Calculated properties

Calculations on hexagonal B₂CaRh₃ (P6/mmm, no. 191) (after r2SCAN structural relaxation) with PBEsol yield a ballistic conductance per unit area across the (0001) plane of 0.407 ×10¹⁵ S/m², a ballistic conductance per unit area across the (10-10) plane of 0.281 ×10¹⁵ S/m², a ballistic conductance per unit area across the (11-20) plane of 0.294 ×10¹⁵ S/m² and a ballistic conductance per unit area across the (10-11) plane of 0.379 ×10¹⁵ S/m².

Calculations on LuOs3B2 (P6/mmm) (r2SCAN structure) with r2SCAN + spin-orbit coupling yield a ballistic conductance per unit area across the (0001) plane of 0.549 ×10¹⁵ S/m², a ballistic conductance per unit area across the (10-10) plane of 0.466 ×10¹⁵ S/m², a ballistic conductance per unit area across the (11-20) plane of 0.464 ×10¹⁵ S/m² and a ballistic conductance per unit area across the (10-11) plane of 0.525 ×10¹⁵ S/m².

With r2SCAN + spin-orbit coupling, we obtain for hexagonal Al₂ILa₂ (P6₃/mmc, no. 194) (after r2SCAN structural relaxation) (remark: without dispersion, so weakly bound layers or chains may lie too far apart) a ballistic conductance per unit area across the (0001) plane of 0.0880 ×10¹⁵ S/m², a ballistic conductance per unit area across the (10-10) plane of 0.297 ×10¹⁵ S/m², a ballistic conductance per unit area across the (11-20) plane of 0.304 ×10¹⁵ S/m² and a ballistic conductance per unit area across the (10-11) plane of 0.291 ×10¹⁵ S/m².

With HSE06, we obtain for orthorhombic Ir₃Li (Imm2, no. 44) (r²SCAN geometry, a < c < b setting) a ballistic conductance per unit area across the (001) plane of 0.807 ×10¹⁵ S/m², a ballistic conductance per unit area across the (100) plane of 1.16 ×10¹⁵ S/m², a ballistic conductance per unit area across the (010) plane of 0.675 ×10¹⁵ S/m², a ballistic conductance per unit area across the (110) plane of 1.14 ×10¹⁵ S/m², a ballistic conductance per unit area across the (101) plane of 1.08 ×10¹⁵ S/m² and a ballistic conductance per unit area across the (011) plane of 0.812 ×10¹⁵ S/m².

With PBEsol, we obtain for orthorhombic AlPd₂Sr₂ (Fdd2, no. 43) (r²SCAN geometry, c < a < b setting) a ballistic conductance per unit area across the (001) plane of 0.203 ×10¹⁵ S/m², a ballistic conductance per unit area across the (100) plane of 0.231 ×10¹⁵ S/m², a ballistic conductance per unit area across the (010) plane of 0.312 ×10¹⁵ S/m², a ballistic conductance per unit area across the (110) plane of 0.257 ×10¹⁵ S/m², a ballistic conductance per unit area across the (101) plane of 0.217 ×10¹⁵ S/m² and a ballistic conductance per unit area across the (011) plane of 0.224 ×10¹⁵ S/m².

Calculations on YRhSi (Pnma) (r2SCAN structure, axes b < a < c) with r2SCAN + spin-orbit coupling yield a ballistic conductance per unit area across the (001) plane of 0.263 ×10¹⁵ S/m², a ballistic conductance per unit area across the (100) plane of 0.279 ×10¹⁵ S/m², a ballistic conductance per unit area across the (010) plane of 0.404 ×10¹⁵ S/m², a ballistic conductance per unit area across the (110) plane of 0.382 ×10¹⁵ S/m², a ballistic conductance per unit area across the (101) plane of 0.289 ×10¹⁵ S/m² and a ballistic conductance per unit area across the (011) plane of 0.397 ×10¹⁵ S/m².

With HSE06, we obtain for CaCd2 (P63/mmc) (r2SCAN structure) a ballistic conductance per unit area across the (0001) plane of 0.346 ×10¹⁵ S/m², a ballistic conductance per unit area across the (10-10) plane of 0.370 ×10¹⁵ S/m², a ballistic conductance per unit area across the (11-20) plane of 0.390 ×10¹⁵ S/m² and a ballistic conductance per unit area across the (10-11) plane of 0.392 ×10¹⁵ S/m².

With HSE06, we obtain for PtIn2 (Fm-3m) (remark: not checked against measurements) a ballistic conductance per unit area across the (001) plane of 0.806 ×10¹⁵ S/m², a ballistic conductance per unit area across the (110) plane of 0.772 ×10¹⁵ S/m², a ballistic conductance per unit area across the (111) plane of 0.812 ×10¹⁵ S/m² and a direction-averaged specific Sharvin conductance of 0.796 ×10¹⁵ S/m².

With TASK, we obtain for cubic Cu₂LiSi (Fm-3m, no. 225) (remark: not checked against measurements) a ballistic conductance per unit area across the (001) plane of 0.802 ×10¹⁵ S/m², a ballistic conductance per unit area across the (110) plane of 0.808 ×10¹⁵ S/m², a ballistic conductance per unit area across the (111) plane of 0.833 ×10¹⁵ S/m² and a direction-averaged specific Sharvin conductance of 0.815 ×10¹⁵ S/m².

With PBEsol, we obtain for orthorhombic Ge₄Y₅ (Cmce, no. 64) (r2SCAN-relaxed structure, b < c < a) a ballistic conductance per unit area across the (111) plane of 0.260 ×10¹⁵ S/m².

With PBEsol, we obtain for orthorhombic PbSr (Cmcm, no. 63) (r²SCAN geometry, c < a < b setting) a ballistic conductance per unit area across the (001) plane of 0.279 ×10¹⁵ S/m², a ballistic conductance per unit area across the (100) plane of 0.215 ×10¹⁵ S/m², a ballistic conductance per unit area across the (010) plane of 0.160 ×10¹⁵ S/m², a ballistic conductance per unit area across the (110) plane of 0.219 ×10¹⁵ S/m², a ballistic conductance per unit area across the (101) plane of 0.263 ×10¹⁵ S/m² and a ballistic conductance per unit area across the (011) plane of 0.266 ×10¹⁵ S/m².

With LAK, we obtain for orthorhombic LaPd (Cmcm, no. 63) (remark: not checked against measurements) a ballistic conductance per unit area across the (111) plane of 0.651 ×10¹⁵ S/m² and a direction-averaged specific Sharvin conductance of 0.602 ×10¹⁵ S/m².